First-principles data

Crystal; System; Theory; Remark; In 1s XPS binding energy shift (initial-state approximation) referenced to the mean of all In sites in the defect-free film [eV]; Initial-state contribution to the In 1s binding energy shift, referenced to the same atom with no defect present [eV]
InGaZnO4 (amorphous); "In atom (bonded to 5 O; 3.59 Å from the defect) at interstitial H (charge -1; as a hydroxyl; nearest metals Zn at 2.3 Å, Zn at 2.5 Å, Ga at 2.6 Å, Zn at 2.6 Å and Ga at 2.7 Å)"; r²SCAN; "not checked against measurements; a learned potential made the glass; metals trap two of the electrons, and in HSE06 such forms are almost never as stable as charge +1; without the cell's charged background, about 0.2 eV higher per unit of positive charge; with the core hole its sign may differ"; 0.07; -0.19